Computed values

We ran PBEsol on CdMg2O4Zn (No. 115) (uniaxially strained by +1% along [001], zero transverse strain) (remark: doubtful) and found that its relative permittivity εr (electronic contribution, averaged over directions) is 4.213 and its isotropically averaged refractive index n(λ → ∞) is 2.053.
We ran HSE06 on Y6InBiCO (F-43m) and found that its mean density of states in a window of roughly ±0.4 eV centred on EF is 0.524 states/eV per atom, its Voigt–Reuss–Hill shear modulus is 51.96 GPa, its E_VRH is 128.9 GPa, its ω_max(Γ) of the simulation cell is 461.2 1/cm, its mixing energy relative to Y6InBiO2 and Y6InBiC2 in the Fm-3m structure is -26.72 meV/atom and its VRH Poisson's ratio is 0.240.
We ran PBEsol on HfN3Sc2 (No. 71) (remark: without LO-TO splitting) and found that its maximum zone-center phonon frequency (no LO-TO splitting) is 573 1/cm.
We ran PBEsol+DMFT on CoGaMn2 (No. 216) ((001)-plane biaxial strain: +3.6%, cell clamped out of plane) and found that its long-time d-shell moment in the paramagnet (maximum over sites) is 3.499 μB and its largest equal-time local magnetic moment of any d shell is 3.673 μB.